Sc2O3 [C2/m] was studied in r2SCAN, where its smallest first-neighbour distance of scandium equals 2.005 Å and its maximum distance from Sc to its first-shell neighbors equals 2.353 Å.